Within CCSD(T)//ωB97X-D3(BJ), the gas-phase ion-pair formation e⁻ + NH2F → NHF⁺ + H⁻ + e⁻ (remark: not checked against measurements; a ground state's spin is unsure; spin-contaminated) is found to have a thermochemical threshold Eth(0 K) of 14.82 eV. the gas-phase dissociative ionization e⁻ + AlMe3(C2H4) → AlMe2(C2H4) + CH3⁺ + 2 e⁻ was studied in PBE0-D3(BJ)//ωB97X-D3(BJ) (remark: not checked against measurements), where its thermochemical threshold Eth(0 K) equals 12.47 eV. Within PBE0-D3(BJ)//ωB97X-D3(BJ), the SiHCl2 + I⁻ channel of DEA to gaseous SiHCl2I (remark: not checked against measurements) is found to have a thermochemical threshold Eth(0 K) of 0.14 eV. the gas-phase dissociative electron attachment e⁻ + Ta(NtBu)Br → Ta(NtBu)⁻ + Br was studied in B2GP-PLYP-D3(BJ)//ωB97X-D3(BJ) (remark: not checked against measurements; a ground state's spin is unsure; spin-contaminated), where its thermochemical threshold Eth(0 K) equals 3.69 eV. Within CCSD(T)//ωB97X-D3(BJ), loss of neutral OH on electron ionization of gas-phase Fe(OH) to leave Fe⁺ and 2 free electrons (remark: not checked against measurements; a ground state's spin is unsure) is found to have a thermochemical threshold Eth(0 K) of 11.34 eV. electron-impact ion-pair formation from gas-phase GeH3(NH2) giving GeH2(NH2)⁺ and H⁻ was studied in ωB97M-V//ωB97X-D3(BJ) (remark: not checked against measurements), where its thermochemical threshold Eth(0 K) equals 9.45 eV. the gas-phase dissociative ionization e⁻ + AlCl(NEt2) → AlCl⁺ + NEt2 + 2 e⁻ was studied in B2GP-PLYP-D3(BJ)//ωB97X-D3(BJ) (remark: not checked against measurements), where its thermochemical threshold Eth(0 K) equals 11.05 eV. Within B2GP-PLYP-D3(BJ)//ωB97X-D3(BJ), the gas-phase dissociative ionization e⁻ + B(SiH3)3 → B(SiH3)2⁺ + SiH3 + 2 e⁻ (remark: not checked against measurements) is found to have a thermochemical threshold Eth(0 K) of 10.66 eV. Within B2GP-PLYP-D3(BJ)//ωB97X-D3(BJ), W(C6H6)(CO)2⁻ formation from gaseous W(C6H6)(CO)3 by electron-induced dipolar dissociation with loss of CO⁺ (remark: not checked against measurements) is found to have a thermochemical threshold Eth(0 K) of 15.33 eV. Within r2SCAN-D4//ωB97X-D3(BJ), the gas-phase dissociative electron attachment e⁻ + WF5(SH) → WF4(SH) + F⁻ (remark: not checked against measurements) is found to have a thermochemical threshold Eth(0 K) of 1.23 eV. the gas-phase dipolar dissociation e⁻ + RhCl → Rh⁺ + Cl⁻ + e⁻ was studied in CCSD(T)//ωB97X-D3(BJ) (remark: not checked against measurements; an atom's spin-orbit lowering may be too small), where its thermochemical threshold Eth(0 K) equals 7.38 eV. the gas-phase dissociative electron attachment e⁻ + BMe3(NH3) → BMe2(NH3) + CH3⁻ was studied in ωB97M-V//ωB97X-D3(BJ) (remark: not checked against measurements), where its thermochemical threshold Eth(0 K) equals 4.15 eV. Within PBE0-D3(BJ)//ωB97X-D3(BJ), the gas-phase dissociative electron attachment e⁻ + SbPhCl2 → SbCl2⁻ + Ph (remark: not checked against measurements; a ground state's spin is unsure) is found to have a thermochemical threshold Eth(0 K) of 1.06 eV. Within r2SCAN-D4//ωB97X-D3(BJ), the gas-phase dissociative electron attachment e⁻ + Ge(NMe2) → Ge⁻ + NMe2 (remark: not checked against measurements) is found to have a thermochemical threshold Eth(0 K) of 1.69 eV. Within PBE0-D3(BJ)//ωB97X-D3(BJ), the gas-phase ion-pair formation e⁻ + BCl2(NEt2) → BCl(NEt2)⁺ + Cl⁻ + e⁻ (remark: not checked against measurements) is found to have a thermochemical threshold Eth(0 K) of 7.75 eV. the gas-phase dissociative ionization e⁻ + GeMeCl3 → GeCl3 + CH3⁺ + 2 e⁻ was studied in r2SCAN-D4//ωB97X-D3(BJ) (remark: not checked against measurements), where its thermochemical threshold Eth(0 K) equals 13.21 eV.